First-principles data

* Sn2Ru [I4/mcm], indium substituting for tin, 1 of 16 replaced: r2SCAN density of electronic states g(E) within roughly 0.4 eV on either side of the Fermi level 0.632 states/eV per atom
* Ga7CuBa2 [Cmm2], indium substituting for gallium (site 2 of 5), 1 of 21 replaced: PBEsol (remark: doubtful) density of electronic states g(E) within roughly 0.4 eV on either side of the Fermi level 0.347 states/eV per atom
* NbMoNi2Al4 [P-4m2], neutral Al vacancy (next to 4 Al, 4 Nb and 4 Ni), 32-atom cell, from the pure elements: HSE06 (remark: doubtful: it includes the strain energy of another functional's geometry) defect formation energy 2.10 eV
* CdCu2GeSe2Te2 [P1]: HSE06 calculated band gap 0.85 eV
* 1T-VBr2, ultrathin sheet, 4-layer stack: HISS (remark: not the ground state) largest local spin magnetic moment μ_spin 2.755 μB
* Pd2Si [P4/nmm]: r2SCAN cell parameter a 3.759 Å, unit-cell parameter c 6.218 Å, density 9.107 g/cc, ⟨d_NN⟩ 2.358 Å, shortest interatomic distance 2.310 Å [experiment: Pd2Si (P-62m): density 9.59 g/cm³]
* BaSi2 [P6/mmm], Rb substituting for Ba, 1 in 12: PBEsol+SOC density of electronic states g(E) within roughly 0.4 eV on either side of the Fermi level 0.529 states/eV per atom
* BiHgCsF6 [P312]: PET-MAD-S 1.6 (machine-learned potential) elastic modulus C44 8.75 GPa, Poisson's ratio (Voigt–Reuss–Hill average) 0.395, longitudinal sound speed in the polycrystalline material 2.350 km/s, transverse wave speed c_T in a polycrystalline solid 0.979 km/s, Debye temperature from elastic wave velocities 115.3 K